First-principles data

Hf4NbC2N3 (space group Cm); GGA-PBEsol; lowest optical phonon at the zone centre (negative if imaginary) 127.7 cm⁻¹
tetragonal Ta₄Al₅ (space group No. 139); GGA-PBEsol; lowest optical phonon at the zone centre (negative if imaginary) 115.1 cm⁻¹
PdCu2Sn4 (space group R-3m); GGA-PBEsol; lowest optical phonon at the zone centre (negative if imaginary) 59.25 cm⁻¹
YS2 (space group P21/c); r²SCAN; lowest optical phonon at the zone centre (negative if imaginary) 83.67 cm⁻¹
orthorhombic HfPdAu₂ (space group No. 59); GGA-PBEsol; lowest optical phonon at the zone centre (negative if imaginary) 63.19 cm⁻¹
Ca3Pt2In3 (space group P-62m); PET-OMat-S (machine-learned potential); lowest optical phonon at the zone centre (negative if imaginary) 40.82 cm⁻¹
tetragonal Sc₂TiMnSi₂ (space group No. 115); PET-OMat-S (machine-learned potential); lowest optical phonon at the zone centre (negative if imaginary) 159.5 cm⁻¹
tetragonal Y₃Co₂Ni (space group No. 123); PET-OMat-S (machine-learned potential); lowest optical phonon at the zone centre (negative if imaginary) 67.39 cm⁻¹
tetragonal BaCuSi (space group No. 129); PET-OMAD-S (machine-learned potential); lowest optical phonon at the zone centre (negative if imaginary) 49.43 cm⁻¹
tetragonal MoPd₃ (space group No. 139); MEAM (force field); lowest optical phonon at the zone centre (negative if imaginary) 128.8 cm⁻¹
Zr4N (space group Cmce); GGA-PBEsol; lowest optical phonon at the zone centre (negative if imaginary) 65.62 cm⁻¹
orthorhombic TiTaMo₂ (space group No. 63); EAM (force field); lowest optical phonon at the zone centre (negative if imaginary) 92.40 cm⁻¹
monoclinic BiSbSeTe₂ (space group No. 8); PET-OMat-S+D3(BJ) (machine-learned potential); lowest optical phonon at the zone centre (negative if imaginary) 35.35 cm⁻¹
tetragonal ScZrRuCo (space group No. 99); GGA-PBEsol; lowest optical phonon at the zone centre (negative if imaginary) 119.6 cm⁻¹
monoclinic MnGeCl₄ (space group No. 12); rVV10; lowest optical phonon at the zone centre (negative if imaginary) 63.57 cm⁻¹
tetragonal Ba₂YO₃F (space group No. 129); SevenNet-0 (machine-learned potential); lowest optical phonon at the zone centre (negative if imaginary) -36.51 cm⁻¹
tetragonal Ag₇Cu₃ (space group No. 123); EAM (force field); lowest optical phonon at the zone centre (negative if imaginary) 39.25 cm⁻¹
Sc5Bi (space group Cmmm); GGA-PBEsol; lowest optical phonon at the zone centre (negative if imaginary) 89.26 cm⁻¹
hexagonal V₄C₂PS (space group No. 187); r²SCAN; lowest optical phonon at the zone centre (negative if imaginary) 140.3 cm⁻¹
monoclinic Ba₄PoI₄ (space group No. 12); GGA-PBEsol; lowest optical phonon at the zone centre (negative if imaginary) 31.45 cm⁻¹
monoclinic Ga₆Se₅S (space group No. 8); SevenNet-l3i5+D3(BJ) (machine-learned potential); lowest optical phonon at the zone centre (negative if imaginary) 47.57 cm⁻¹
tetragonal SrZrPt₂ (space group No. 123); GGA-PBEsol; lowest optical phonon at the zone centre (negative if imaginary) 73.56 cm⁻¹
cubic MgAgBi (space group No. 216); GGA-PBEsol; lowest optical phonon at the zone centre (negative if imaginary) 118.0 cm⁻¹
monoclinic Sc₅S₆ (space group No. 12); PET-OMat-S (machine-learned potential); lowest optical phonon at the zone centre (negative if imaginary) 144.8 cm⁻¹
tetragonal LaPtAuGa₂ (space group No. 129); PET-OMAD-S (machine-learned potential); lowest optical phonon at the zone centre (negative if imaginary) 41.06 cm⁻¹
orthorhombic TiTaW₄ (space group No. 65); GGA-PBEsol; lowest optical phonon at the zone centre (negative if imaginary) 143.8 cm⁻¹
Sc4TiIn5 (space group P4/mmm); PET-OMat-S (machine-learned potential); lowest optical phonon at the zone centre (negative if imaginary) 43.85 cm⁻¹
TaNb2Mo5 (space group I4/mmm); GGA-PBEsol; lowest optical phonon at the zone centre (negative if imaginary) 131.2 cm⁻¹
rhombohedral Cu₂SnCl₆ (space group No. 146); SevenNet-l3i5+D3(BJ) (machine-learned potential); lowest optical phonon at the zone centre (negative if imaginary) 59.13 cm⁻¹
orthorhombic MoCS (space group No. 36); PET-OMat-S (machine-learned potential); lowest optical phonon at the zone centre (negative if imaginary) 203.5 cm⁻¹
monoclinic TiV₅ (space group No. 12); GGA-PBEsol; lowest optical phonon at the zone centre (negative if imaginary) 134.1 cm⁻¹
orthorhombic Ca₂Pt₂Ge (space group No. 43); GGA-PBEsol; lowest optical phonon at the zone centre (negative if imaginary) 59.83 cm⁻¹